alpha-quartz SiO2 (P3221), C on O's site next to interstitial K, charge -1
functional: r2SCAN
remark: such values missed their lab check
initial-state O 1s core-level shift ΔEB with respect to the perfect crystal for the atom at 1.5 Å from the defect centre: -0.92 eV
initial-state O 1s ΔBE referenced to the defect-free host (1 atom, distance to defect center 1.9 Å, algebraic minimum over 2 nonequivalent sites at that distance): -1.02 eV
initial-state O 1s core-level binding energy shift relative to the pristine crystal for an atom 1.9 Å from the defect center (higher value of 2 inequivalent site types at that distance): -0.87 eV
initial-state O 1s core-level shift ΔEB with respect to the perfect crystal for the atom at 2.5 Å from the defect centre: -2.38 eV
initial-state O 1s core-level shift ΔEB with respect to the perfect crystal for the atom at 3.6 Å from the defect centre: -0.58 eV
initial-state O 1s core-level shift ΔEB with respect to the perfect crystal for the atom at 3.7 Å from the defect centre: -1.70 eV

Hf1 O4 Zr1 (Pc), (La_Hf–F_O) defect complex, polar o-phase, (001) planes stacked Hf/Zr/Hf/Zr, q = -2, O site with 2 × d(Zr–O) of 2.04–2.16 Å and 1 × d(Hf–O) of 2.13 Å
functional: r2SCAN
remark: such values missed their lab check
initial-state O 1s core-level shift ΔEB with respect to the perfect crystal for the atom at 2.2 Å from the defect centre: -0.37 eV
initial-state O 1s core-level shift ΔEB with respect to the perfect crystal for the atom at 2.3 Å from the defect centre: -0.19 eV
initial-state O 1s core-level shift ΔEB with respect to the perfect crystal for the atom at 2.4 Å from the defect centre: -0.58 eV
initial-state O 1s core-level shift ΔEB with respect to the perfect crystal for the atom at 2.6 Å from the defect centre: -0.49 eV
initial-state O 1s core-level shift ΔEB with respect to the perfect crystal for the atom at 2.8 Å from the defect centre: -0.54 eV
initial-state O 1s core-level shift ΔEB with respect to the perfect crystal for the atom at 3.2 Å from the defect centre: -0.11 eV

A-La2O3, Sc_La, charge state 0
functional: r2SCAN
remark: such values missed their lab check
oxygen 1s initial-state chemical shift in binding energy, referenced to the perfect lattice and averaged over the 3 atoms in the lower-valued of 2 distinct sets lying 2.0 Å from the centre of the defect: 0.17 eV
initial-state O 1s core-level binding energy shift relative to the pristine crystal for an atom 2.0 Å from the defect center (higher value of 2 inequivalent site types at that distance): 0.32 eV
initial-state contribution to the O 1s XPS binding-energy shift from the pristine crystal, averaged over 3 atoms 3.2 Å from the defect centre: -0.16 eV

monoclinic Ga2O3, (Sn_Ga–Ca_Ga) defect complex, charge state 0, at the Ga site coordinated by 6 O at 1.94–2.07 Å
functional: r2SCAN
remark: such values missed their lab check
initial-state contribution to the O 1s XPS binding-energy shift from the pristine crystal, averaged over 2 atoms 1.5 Å from the defect centre: -0.07 eV
initial-state O 1s ΔBE referenced to the defect-free host (1 atom, distance to defect center 2.5 Å, algebraic minimum over 2 nonequivalent sites at that distance): -0.72 eV
initial-state O 1s core-level binding energy shift relative to the pristine crystal for an atom 2.5 Å from the defect center (higher value of 2 inequivalent site types at that distance): 0.42 eV
initial-state O 1s core-level shift ΔEB with respect to the perfect crystal for the atom at 2.6 Å from the defect centre: 0.32 eV
initial-state O 1s core-level shift ΔEB with respect to the perfect crystal for the atom at 2.7 Å from the defect centre: -0.47 eV
initial-state O 1s core-level shift ΔEB with respect to the perfect crystal for the atom at 3.3 Å from the defect centre: 0.38 eV

α-Al2O3 (R-3c), C on Al's site next to La on Al's site, charge +1
functional: r2SCAN
remark: such values missed their lab check
initial-state O 1s core-level shift ΔEB with respect to the perfect crystal for the atom at 3.7 Å from the defect centre: 0.54 eV
initial-state O 1s core-level shift ΔEB with respect to the perfect crystal for the atom at 4.2 Å from the defect centre: 0.52 eV

m-ZrO2, (Si_Zr–Ca_Zr) defect complex, charge state -2
functional: r2SCAN
remark: such values missed their lab check
initial-state O 1s core-level binding energy shift relative to the pristine crystal for an atom 3.9 Å from the defect center (higher value of 2 inequivalent site types at that distance): -0.28 eV
initial-state O 1s core-level shift ΔEB with respect to the perfect crystal for the atom at 4.3 Å from the defect centre: -0.80 eV

monoclinic HfO2 (P2_1/c), (Ti_Hf–Si_Hf) defect complex, charge state 0
functional: r2SCAN
remark: such values missed their lab check
initial-state O 1s core-level shift ΔEB with respect to the perfect crystal for the atom at 4.3 Å from the defect centre: -0.70 eV

sinoite (Si2N2O), v_N, charge state +3
functional: r2SCAN
remark: such values missed their lab check; metastable, as the same atoms form a lower defect; a lower, rearranged state exists
initial-state O 1s core-level shift ΔEB with respect to the perfect crystal for the atom at 2.7 Å from the defect centre: 2.75 eV
initial-state N 1s ΔBE referenced to the defect-free host (1 atom, distance to defect center 2.8 Å, algebraic minimum over 2 nonequivalent sites at that distance): 1.90 eV
initial-state N 1s core-level binding energy shift relative to the pristine crystal for an atom 2.8 Å from the defect center (higher value of 2 inequivalent site types at that distance): 2.36 eV
initial-state O 1s core-level shift ΔEB with respect to the perfect crystal for the atom at 2.8 Å from the defect centre: 2.27 eV
initial-state N 1s core-level binding energy shift relative to the defect-free crystal for an atom 2.9 Å from the defect center (4th highest value among 4 inequivalent site types at that distance): 1.75 eV
initial-state N 1s core-level shift (CLS, binding-energy scale) from the perfect lattice for one atom in the shell 2.9 Å from the defect center, ranked 3rd of the shell's 4 site classes by decreasing value: 1.93 eV

antiferrodistortive SrTiO3, (Sc_Ti–Sc_Ti) defect complex, charge state 0
functional: r2SCAN
remark: such values missed their lab check
initial-state O 1s core-level shift ΔEB with respect to the perfect crystal for the atom at 3.1 Å from the defect centre: -0.32 eV
initial-state O 1s core-level shift ΔEB with respect to the perfect crystal for the atom at 3.6 Å from the defect centre: 2.52 eV
initial-state O 1s core-level shift ΔEB with respect to the perfect crystal for the atom at 3.7 Å from the defect centre: 0.41 eV
initial-state contribution to the O 1s XPS binding-energy shift from the pristine crystal, averaged over 2 atoms 4.0 Å from the defect centre: -0.23 eV
initial-state O 1s core-level shift ΔEB with respect to the perfect crystal for the atom at 5.1 Å from the defect centre: 2.67 eV